We ran harmonic transition-state theory on RPBE//rev-vdW-DF2 on the reaction Al(CH3CH(CH2)CH3)* + H* → Al* + CH3CH(CH3)CH3* on Al-terminated γ-TiAl(110) and found that its 200 °C forward rate constant per site at unit coverages, log10(k/s⁻¹) is -9.6, its 300 °C forward rate constant per site at unit coverages, log10(k/s⁻¹) is -5.6, its 400 °C forward rate constant per site at unit coverages, log10(k/s⁻¹) is -2.8 and its log10 of the backward rate constant in site⁻¹ s⁻¹ at 300 °C and unit coverages is -0.2.
When the surface step RhCl(CO)2* + B* → Rh(CO)2* + BCl* on an Rh(111) slab carrying 23.8 preadsorbed B atoms per nm² (periodic surface cell of 1.01 square nanometres) is calculated with harmonic transition-state theory on r2SCAN+rVV10//rev-vdW-DF2 (remark: the same calculation in rev-vdW-DF2 missed its lab check on clean surfaces' barriers; the surface itself rearranges; an adsorbed state may be short-lived; it may split as it lands; the layer has a lower arrangement that the search missed; the barrier may be too high, as the path starts above the reactants' lowest state; the layer rearranges into a lower form than its reference; the slab's lower magnetic state isn't used; may be too fast, as any rise to the separated fragments isn't counted), the 200 °C forward rate constant per site at unit coverages, log10(k/s⁻¹) is -9.3, the 300 °C forward rate constant per site at unit coverages, log10(k/s⁻¹) is -5.4 and the 400 °C forward rate constant per site at unit coverages, log10(k/s⁻¹) is -2.7.
When CH3CH2CH3* → CH3CHCH3* + H* on Co/Si-terminated CoSi(100) is calculated with harmonic transition-state theory on r2SCAN+rVV10//rev-vdW-DF2 (remark: the same calculation in rev-vdW-DF2 missed its lab check on barriers; the slab's lower magnetic state isn't used), the log10 k_fwd (s⁻¹) at 200 °C is 5.5, the log10 k_fwd (s⁻¹) at 300 °C is 6.6, the log10 k_fwd (s⁻¹) at 400 °C is 7.4, the log10 of the backward rate constant in site⁻¹ s⁻¹ at 300 °C and unit coverages is 8.5 and the log₁₀ of the surface reaction probability per collision from the gas phase at 300 °C is -4.0.
When SiHBr2* → SiHBr* + Br* on the Si/Ti-terminated C54-TiSi2(131) surface (lattice parameters a < b < c) is calculated with harmonic transition-state theory on r2SCAN+rVV10//rev-vdW-DF2 (remark: the same calculation in rev-vdW-DF2 missed its lab check on barriers), the log10 k_fwd (s⁻¹) at 200 °C is 12.0, the log10 k_fwd (s⁻¹) at 300 °C is 12.1, the log10 k_fwd (s⁻¹) at 400 °C is 12.2 and the log10 of the backward rate constant in site⁻¹ s⁻¹ at 300 °C and unit coverages is 3.3.
When RuO(Me-amd)* → RuO* + Me-amd* over Ru(0001) (Me-amd: N,N'-dimethylacetamidinate) is calculated with harmonic transition-state theory on rev-vdW-DF2 (remark: this method missed its lab check on barriers), the log10 k_fwd (s⁻¹) at 200 °C is 8.4, the log10 k_fwd (s⁻¹) at 300 °C is 9.4, the log10 k_fwd (s⁻¹) at 400 °C is 10.1 and the log10 of the backward rate constant in site⁻¹ s⁻¹ at 300 °C and unit coverages is 8.6.
When the surface reaction SiF3I_ads → SiF3_ads + I_ads on tetragonal MoSi2(110) terminated by both Mo and Si atoms is calculated with harmonic transition-state theory on RPBE//rev-vdW-DF2 (remark: DFT didn't follow the whole path), the log10 k_fwd (s⁻¹) at 200 °C is 9.6, the log10 k_fwd (s⁻¹) at 300 °C is 10.1, the log10 k_fwd (s⁻¹) at 400 °C is 10.5, the log10 of the backward rate constant in site⁻¹ s⁻¹ at 300 °C and unit coverages is -1.7 and the log₁₀ of the surface reaction probability per collision from the gas phase at 300 °C is -6.1.
We ran harmonic transition-state theory on r2SCAN+rVV10//rev-vdW-DF2 on the reaction Mo(CH2CHCH2)Cp(CO)2* → MoCp(CO)2* + CH2CHCH2* on Mo(110) precovered with 1.1 (Cp) per nm² (periodic surface cell of 1.75 square nanometres) (remark: the same calculation in rev-vdW-DF2 missed its lab check on clean surfaces' barriers; it may split as it lands; the saddle has no imaginary mode on a rigid slab; may be too fast, as any rise to the separated fragments isn't counted) and found that its log10 k_fwd (s⁻¹) at 200 °C is 11.3, its log10 k_fwd (s⁻¹) at 300 °C is 11.6 and its log10 k_fwd (s⁻¹) at 400 °C is 11.7.
We ran harmonic transition-state theory on RPBE//rev-vdW-DF2 on C2H2_ads → CHC_ads + H_ads on silicon-terminated TaSi2(10-12) and found that its log10 k_fwd (s⁻¹) at 200 °C is 3.6, its log10 k_fwd (s⁻¹) at 300 °C is 5.3, its log10 k_fwd (s⁻¹) at 400 °C is 6.4, its log10 of the backward rate constant in site⁻¹ s⁻¹ at 300 °C and unit coverages is 4.9 and its log₁₀ of the surface reaction probability per collision from the gas phase at 300 °C is 0.0.
We ran harmonic transition-state theory on RPBE//rev-vdW-DF2 on the reaction Co(CH2CHCH2)(CO)2* → Co(CH2CHCH2)(CO)* + CO* on Al/Co-terminated CoAl(110) (remark: an earlier saddle may be higher) and found that its log10 k_fwd (s⁻¹) at 200 °C is 10.8, its log10 k_fwd (s⁻¹) at 300 °C is 11.2, its log10 k_fwd (s⁻¹) at 400 °C is 11.5 and its log10 of the backward rate constant in site⁻¹ s⁻¹ at 300 °C and unit coverages is 11.6.
We ran harmonic transition-state theory on rev-vdW-DF2 on the reaction CHNH* → CNH* + H* on Si-terminated ZrSi2(021) (axes c < a < b) (remark: this method missed its lab check on barriers) and found that its log10 k_fwd (s⁻¹) at 200 °C is 4.0, its log10 k_fwd (s⁻¹) at 300 °C is 5.5, its log10 k_fwd (s⁻¹) at 400 °C is 6.5 and its log10 of the backward rate constant in site⁻¹ s⁻¹ at 300 °C and unit coverages is 7.1.
When the reaction W(CH3)2* + H* → W(CH3)* + CH4* on Si-terminated tetragonal WSi2(112) is calculated with harmonic transition-state theory on r2SCAN+rVV10//rev-vdW-DF2 (remark: the same calculation in rev-vdW-DF2 missed its lab check on barriers; a much lower path may exist), the 200 °C forward rate constant per site at unit coverages, log10(k/s⁻¹) is -1.8, the 300 °C forward rate constant per site at unit coverages, log10(k/s⁻¹) is 1.0, the 400 °C forward rate constant per site at unit coverages, log10(k/s⁻¹) is 2.9 and the log10 of the backward rate constant in site⁻¹ s⁻¹ at 300 °C and unit coverages is 1.8.
We ran harmonic transition-state theory on optB88-vdW//rev-vdW-DF2 on the reaction cyclo[CH2CH2CH2CHCHCH]* → chd* + H* on Mo/N-terminated β-Mo2N(001) (chd: 1,3-cyclohexadiene) (remark: the same calculation in rev-vdW-DF2 missed its lab check on barriers) and found that its log10 k_fwd (s⁻¹) at 200 °C is 10.1, its log10 k_fwd (s⁻¹) at 300 °C is 10.7, its log10 k_fwd (s⁻¹) at 400 °C is 11.1 and its log10 of the backward rate constant in site⁻¹ s⁻¹ at 300 °C and unit coverages is 6.5.
When COH_ads → CO_ads + H_ads on silicon-terminated Mo5Si3(110) is calculated with harmonic transition-state theory on r2SCAN+rVV10//rev-vdW-DF2 (remark: the same calculation in rev-vdW-DF2 missed its lab check on barriers), the log10 k_fwd (s⁻¹) at 200 °C is 2.1, the log10 k_fwd (s⁻¹) at 300 °C is 4.0, the log10 k_fwd (s⁻¹) at 400 °C is 5.3 and the log10 of the backward rate constant in site⁻¹ s⁻¹ at 300 °C and unit coverages is -4.7.
When the reaction Ir(cyclo[CCH2CH2CHCHCH2CH2CH])(Cp)* → Ir(Cp)* + cyclo[CCH2CH2CHCHCH2CH2CH]* on Ir(211) is calculated with harmonic transition-state theory on r2SCAN+rVV10//rev-vdW-DF2 (remark: the same calculation in rev-vdW-DF2 missed its lab check on barriers; the barrier may be far too high, as the path may not begin at the reactant's lowest pose), the log10 k_fwd (s⁻¹) at 200 °C is 3.3, the log10 k_fwd (s⁻¹) at 300 °C is 5.1, the log10 k_fwd (s⁻¹) at 400 °C is 6.5 and the log10 of the backward rate constant in site⁻¹ s⁻¹ at 300 °C and unit coverages is -3.8.
We ran harmonic transition-state theory on RPBE//rev-vdW-DF2 on the surface reaction CH3O_ads → HCHO_ads + H_ads on single-crystal Ni(111) and found that its log10 k_fwd (s⁻¹) at 200 °C is 3.8, its log10 k_fwd (s⁻¹) at 300 °C is 5.4, its log10 k_fwd (s⁻¹) at 400 °C is 6.5 and its log10 of the backward rate constant in site⁻¹ s⁻¹ at 300 °C and unit coverages is 8.1.
When the surface reaction NCCHO_ads → CHCN_ads + O_ads on single-crystal Cu(111) is calculated with harmonic transition-state theory on optB88-vdW//rev-vdW-DF2 (remark: the same calculation in rev-vdW-DF2 missed its lab check on barriers), the log10 k_fwd (s⁻¹) at 200 °C is 0.1, the log10 k_fwd (s⁻¹) at 300 °C is 2.2, the log10 k_fwd (s⁻¹) at 400 °C is 3.7, the log10 of the backward rate constant in site⁻¹ s⁻¹ at 300 °C and unit coverages is 3.5 and the log₁₀ of the surface reaction probability per collision from the gas phase at 300 °C is -9.1.
When CH3NH_ad → CH2NH_ad + H_ad on RhSi(011) (MnP-type, Si-terminated, axes b < a < c) is calculated with harmonic transition-state theory on rev-vdW-DF2 (remark: this method missed its lab check on barriers), the log10 k_fwd (s⁻¹) at 200 °C is 3.7, the log10 k_fwd (s⁻¹) at 300 °C is 5.1, the log10 k_fwd (s⁻¹) at 400 °C is 6.1 and the log10 of the backward rate constant in site⁻¹ s⁻¹ at 300 °C and unit coverages is 11.6.